Simulation summary

* sodium iron tin oxide NaFeSn2O6 (space group #15): DFT-r2SCAN (remark: not the ground state) atomic volume 13.8 Å^3/atom